[DFT (r2SCAN)] cubic YScFe4 [F-43m]: E_f = -0.04 eV atom⁻¹
[Boltzmann equation in r2SCAN+rVV10] monoclinic Sn3TeSe2 [P2_1/c], temperature: 300: isotropic average of the lattice thermal conductivity tensor at 300 K (Boltzmann transport, r2SCAN meta-GGA) = 1.04 W/(m·K), smallest principal value of the lattice thermal conductivity tensor at 300 K from the Boltzmann transport equation with r²SCAN = 0.63 W/(m·K), lattice thermal conductivity anisotropy ratio κ_max/κ_min at 300 K (BTE, r2SCAN) = 2.38, ⟨Γ/ω⟩ (phonon BTE, r2SCAN, 300 K) = 1.81 %, relative coherence contribution to the lattice thermal conductivity at 300 K (BTE, r2SCAN) = 11.55 %
[DFT (LDA)] Ni2Rh2Ir [C2/m]: bulk modulus B0 = 312 GPa
[HSEsol] AlN [P6cc]: E_f = -1.38 eV atom⁻¹; vs expt.: AlN (wurtzite, P63mc): formation enthalpy = -318.4 kJ/mol (300 K)